Computed values

Pt(100) contact on RbF(100) by r2SCAN+rVV10 with HSE06 band edges (remark: this method failed a lab check: a barrier's change between two metals on one substrate) -> Schottky barrier to the conduction band 5.38 eV, Schottky barrier to the valence band 2.36 eV
Mo2N on top of Si(111) by r2SCAN with HSE06 band edges (remark: this method failed its lab check) -> Schottky barrier to the conduction band 0.49 eV, Schottky barrier to the valence band 0.63 eV
S substituting for Si at the C49-TiSi2(021)/Si(110) interface, 1.19×10¹⁴ cm⁻² by DFT (r2SCAN) (remark: another sort of site lies lower; an idealized interface; this method failed its lab check) -> electron Schottky barrier height 0.40 eV, hole Schottky barrier height 0.38 eV
Y3Ge4(001) contact on Cu3NbS4(110) by r2SCAN+rVV10 with HSE06 band edges (remark: this method failed a lab check: a barrier's change between two metals on one substrate) -> Schottky barrier to the conduction band 0.93 eV, Schottky barrier to the valence band 1.65 eV
Pm-3m AuZn(111) on R3m ZrCl2(0001) by r2SCAN+rVV10 with HSE06 band edges (remark: this method failed a lab check: a barrier's change between two metals on one substrate) -> Schottky barrier to the conduction band 1.08 eV, Schottky barrier to the valence band 0.29 eV
amorphous Ge0.6Hf0.4O1.22N0.52 on 4H-SiC by r2SCAN with hybrid band edges (remark: a learned potential made the glass; this method failed a lab check: barrier for electrons) -> conduction band offset (Ge0.6Hf0.4O1.22N0.52 relative to 4H-SiC) 0.391 eV
Al(100) contact on SiSe2(010) by r2SCAN+rVV10 with HSE06 band edges (remark: this method failed a lab check: a barrier's change between two metals on one substrate) -> Schottky barrier to the conduction band 0.60 eV, Schottky barrier to the valence band 2.06 eV
C-doped Sc3Si5(11-20)/Si(001) interface (C on Si site), 1.12×10¹⁴ cm⁻² by hybrid DFT (HSE06) (remark: another sort of site lies lower; an idealized interface; the same calculation in r2SCAN failed its lab check) -> electron Schottky barrier height 0.24 eV, hole Schottky barrier height 0.91 eV
ZrRu(110) contact on K2HgO2(001) by r2SCAN+rVV10 with HSE06 band edges (remark: this method failed a lab check: a barrier's change between two metals on one substrate) -> Schottky barrier to the conduction band 1.27 eV, Schottky barrier to the valence band 2.02 eV
Cu(111) contact on Ba3V2O8(0001) by r2SCAN+rVV10 with HSE06 band edges (remark: this method failed a lab check: a barrier's change between two metals on one substrate) -> Schottky barrier to the conduction band 3.41 eV, Schottky barrier to the valence band 1.93 eV
Ga_Ge or Ga_Si substitutional defect at the NiSi0.5Ge0.5(010)/Si0.5Ge0.5(001) interface, 1.62×10¹⁴ cm⁻² by hybrid DFT (HSE06) (remark: an idealized interface; the same calculation in r2SCAN failed its lab check) -> electron Schottky barrier height 0.76 eV, hole Schottky barrier height 0.16 eV
LaH2(111) contact on TlInS2(0001) by r2SCAN+rVV10 with HSE06 band edges (remark: this method failed a lab check: a barrier's change between two metals on one substrate) -> Schottky barrier to the conduction band -0.36 eV, Schottky barrier to the valence band 1.15 eV
Rh(111) on SrHfO3(001) (orthorhombic perovskite structure) by r2SCAN+rVV10 with HSE06 band edges -> Schottky barrier to the conduction band 2.30 eV
La3Sn7 on top of GaN(10-10) by r2SCAN with HSE06 band edges (remark: this method failed its lab check) -> Schottky barrier to the conduction band 1.04 eV, Schottky barrier to the valence band 2.12 eV
W2C(101) contact on InN(0001)A by r2SCAN+rVV10 with HSE06 band edges (remark: this method failed a lab check: a barrier's change between two metals on one substrate) -> Schottky barrier to the conduction band -0.79 eV, Schottky barrier to the valence band 1.47 eV
As in place of Si at the interface of TiSi(101) on Si(001), 1.69×10¹⁴ per cm² by hybrid DFT (HSE06) (remark: a nearly equal site gives another shift; an idealized interface; the same calculation in r2SCAN failed its lab check) -> electron Schottky barrier height 0.23 eV, hole Schottky barrier height 0.93 eV
Ir2Si on top of Si(111), with Sb segregated at the interface by r2SCAN with HSE06 band edges (remark: this method failed its lab check) -> Schottky barrier to the conduction band 0.63 eV, Schottky barrier to the valence band 0.49 eV
single-layer GeS contacted by Cr(110) by r2SCAN+rVV10 with HSE06 band edges (remark: the sheet didn't stay whole; this method failed a lab check: a barrier's change between two contacts, against spectra) -> Schottky barrier to the conduction band 1.571 eV, Schottky barrier to the valence band 0.828 eV
Hf3Si2 on top of O-terminated diamond(111) by r2SCAN with HSE06 band edges (remark: this method failed its lab check) -> Schottky barrier to the conduction band 3.32 eV, Schottky barrier to the valence band 1.98 eV
Zn(0001) on CaZrO3(001) (orthorhombic perovskite structure) by r2SCAN+rVV10 with HSE06 band edges -> Schottky barrier to the conduction band 1.72 eV
Ti3Pt5 on top of Ge(111) by r2SCAN with HSE06 band edges (remark: this method failed its lab check) -> Schottky barrier to the conduction band 0.66 eV, Schottky barrier to the valence band -0.01 eV
Ta2N(10-10) contact on AlGaN2(100) [wurtzite (11-20)] by r2SCAN+rVV10 with HSE06 band edges (remark: this method failed a lab check: a barrier's change between two metals on one substrate) -> Schottky barrier to the conduction band 2.06 eV, Schottky barrier to the valence band 2.33 eV
Zr3O(10-11) contact on RbErS2(10-14) by r2SCAN+rVV10 with HSE06 band edges (remark: this method failed a lab check: a barrier's change between two metals on one substrate; 4f levels left out) -> Schottky barrier to the conduction band 0.21 eV, Schottky barrier to the valence band 2.95 eV
P21/m MoTe2(001) on P-3m1 Ge2As2Te5(0001) by r2SCAN+rVV10 with HSE06 band edges (remark: this method failed a lab check: a barrier's change between two metals on one substrate) -> Schottky barrier to the conduction band 0.37 eV, Schottky barrier to the valence band 0.08 eV